Calculated properties

Task: estimate the r2SCAN shifted to the HSE06 gap result for Sr4RuO6 (R-3c).
Answer: static refractive index n(0) 2.06, electronic part of the relative permittivity (ε$_{el}$) 4.24, n at 589 nm 2.17, long-wavelength refractive-index anisotropy 0.035, Δn at 589 nm 0.023 and direct absorption onset at α = 1 μm⁻¹ 2.18 eV

Task: estimate the r2SCAN+U result for Sr$_{3}$CuFe$_{2}$O$_{9}$ (P-3m1, trigonal).
Answer: average net Bader charge per Sr atom 1.64 e, average net Bader charge per Cu atom 1.37 e, average net Bader charge per Fe atom 1.95 e and average net Bader charge per O atom -1.13 e

Task: estimate the DFT (r2SCAN) result for NaInCr$_{2}$O$_{8}$·2H$_{2}$O (C2/m, monoclinic).
Answer: In 5s orbital occupancy per atom 0.5, centre of gravity of the occupied In 5s states with respect to the top of the valence band -5.84 eV, In 5p orbital occupancy per atom 0.7, centre of gravity of the occupied In 5p states with respect to the top of the valence band -3.93 eV, Cr 3d orbital occupancy per atom 3.9 and centre of gravity of the occupied Cr 3d states with respect to the top of the valence band -3.51 eV

Q: What does r2SCAN+rVV10 give for NpHAt2 (R3m)?
A: The At 6p orbital occupancy per atom is 5.1 and the centre of gravity of the occupied At 6p states with respect to the top of the valence band is -2.53 eV.